r²SCAN+SOC gives a W dopant on a Zr site in MgZr2As2 [P4/mbm] (1/12 substitution) a density of states within about 0.4 eV of the Fermi level of 0.494 states/eV per atom.
HSE12 predicts that a (110) slab of Sc2InAlN4 [P4/mmm] (8.9 Å thick film) has a calculated smallest direct gap of 1.827 eV.
PBEsol gives a (010) slab of CaLaAgSe3 [P2_1/m] (8.3 Å thick film) (remark: doubtful: this method may have relaxed the cell to another structure than the given one) a surface energy of 0.6 J/m2.
r²SCAN+D3(BJ)-ATM gives a neutral Hf vacancy defect in HfRu2In [P4/mmm] (simulation box of 32 atoms) a density of states within about 0.4 eV of the Fermi level of 0.790 states/eV per atom.
r²SCAN+SOC gives neutral antisite Au on the Zr sublattice in HfZrAuAg [P4mm] (32 atoms per supercell, pure elements as reference) (remark: doubtful: it includes the strain energy of another functional's geometry) a formation energy of 0.7 eV.
HSE12s predicts that Rh3Ni [Pm-3m] has a density of states within about 0.4 eV of the Fermi level of 0.473 states/eV per atom, a spin polarisation near the Fermi level of -55.94 % and a largest spin moment on one atom of 1.424 μB.
HSE06 predicts that a (010) slab of Hf2Ti3Ge4 [P2_1/c] (3.4 Å thick film) (remark: doubtful: it includes the strain energy of another functional's geometry) has a surface energy of 2.2 J/m2.
r²SCAN+SOC gives a neutral Ir vacancy (8-fold site) in Ir2Ni3Cu3Al8 [P4mm] (32-atom cell, from the pure elements) a formation energy of 2.0 eV.
PBEsol predicts that Zr4CoPt [P4/mcc] has a volume of 19 Å³/atom.
PET-OMat-S (machine-learned potential) gives Ru substituting for Ir in IrNi7 [Fm-3m] (1 in 4) a substitution energy of 0.5 eV.
PBEsol gives a neutral Si vacancy (8-fold site) in Nb5Si4 [P63/mcm] (36-atom cell, Nb-rich) a formation energy of -1.2 eV.
r²SCAN+rVV10 gives Co2Ge3 [C2/c] a volume of 14 Å³/atom.
PBEsol gives a Ni dopant on a Cu site in 3R β-CuCNS [R3m] (1/8 substitution) a substitution energy of 0.4 eV.
WC gives TiNb3C2As2 [P3m1] a density of states within about 0.4 eV of the Fermi level of 0.316 states/eV per atom.
DD-RSH-CAM predicts that a neutral Zn vacancy defect (site 3 of 5) in Mg2HgZn5S8 [P3m1] (simulation box of 64 atoms) (remark: doubtful) has a calculated widest gap near the Fermi level of 2.209 eV and a net spin moment of the cell of 2 μB.
r2SCAN gives a (110) slab of TiHfNbC3 [I4mm] (6.7 Å thick film) a mean distance to the nearest neighbour of 2.165 Å, a distance between the film's outermost nuclei of 4.629 Å and a shortest distance between two atoms of 2.088 Å.
BEEF-vdW gives an Al dopant on a vanadium site in V3Co [Pm-3n] (1/24 substitution) a substitution energy of -0.2 eV.
PBEsol predicts that a (10-10) slab of MgYPd4Sn2 [R-3m] (5.3 Å thick film) has a work function of 3.9 eV.
HSE06 gives La3V2N6 [I4/mmm] a density of states within about 0.4 eV of the Fermi level of 0.158 states/eV per atom.
PBEsol+DMFT gives a (010) slab of Mn2Al3Si2 [Cm] (4.5 Å thick film) a largest lasting moment of a d shell in the paramagnet of 2.805 μB and a largest instantaneous moment of a d shell of 3.113 μB.
PET-MAD-S 1.6 (machine-learned potential) gives La4H11F [Cm] a volume of 12 Å³/atom.
PBEsol predicts that a Se dopant on a Ga site in spinel zinc gallate (1/8 substitution) has a calculated gap between filled and empty levels of 0.277 eV.
r2SCAN gives ZnGeSbP [I2_12_12_1] a volume of 24 Å³/atom.
AM05 gives a Si dopant on a Ru site in RuAl2 [I4/mmm] (1/9 substitution) (remark: doubtful: it includes the strain energy of another functional's geometry) a substitution energy of 3.2 eV.